Computed values

| Formula | Space group | Functional | Result |
|---|---|---|---|
| C₁₉H₁₆O₂ | P1̄, triclinic | r2SCAN+rVV10 | C45 1.4 GPa; C46 0.9 GPa; C56 2.0 GPa |
| Nd₃Ni₆Ga₂ | Im3̄m, cubic | r2SCAN | C11 138 GPa; C12 77.8 GPa; C44 58.2 GPa |
| Na(H₂SO₄)₃(HSO₄) | P1, triclinic | r2SCAN+rVV10 | C24 -9.5 GPa; C25 -2.6 GPa; C26 -1.5 GPa; C34 -0.6 GPa; C35 2.0 GPa; C36 3.7 GPa |
| GeV(BO₃)₂ | R3̄, rhombohedral | r2SCAN+U | C11 421 GPa; C12 121 GPa; C13 99.9 GPa; C33 220 GPa; C44 89.7 GPa; C14 22.9 GPa |
| BaIn2Si3O10 | P21/m | r2SCAN | C44 44.0 GPa; C55 61.8 GPa; C66 55.6 GPa; C15 -16.2 GPa; C25 1.9 GPa; C35 -16.8 GPa |
| WMoSe4 | P-3m1 | r2SCAN+rVV10 | C11 194 GPa; C12 44.0 GPa; C13 11.1 GPa; C33 48.5 GPa; C44 15.9 GPa; C14 0.0 GPa |
| AgCrTe₂ | R3m, rhombohedral | r2SCAN+rVV10 | C11 85.7 GPa; C12 33.6 GPa; C13 48.1 GPa; C33 112 GPa; C44 14.7 GPa; C14 -3.5 GPa |
| Ba2Co(AsO4)2 | P-1 | r2SCAN+U | C24 7.0 GPa; C25 0.1 GPa; C26 -6.4 GPa; C34 15.9 GPa; C35 -3.4 GPa; C36 -2.6 GPa |
| Li₂SeO₄·H₂O | P2₁, monoclinic | r2SCAN | C46 -1.9 GPa |
| olivine-type LiInGeO₄ | - | r2SCAN | C44 46.8 GPa; C55 54.6 GPa; C66 54.3 GPa |
| ScHfNi | Pnma, orthorhombic | r2SCAN | C44 57.3 GPa; C55 28.4 GPa; C66 56.9 GPa |
| LiGaBr₃ | P2₁/m, monoclinic | r2SCAN+rVV10 | C46 1.9 GPa |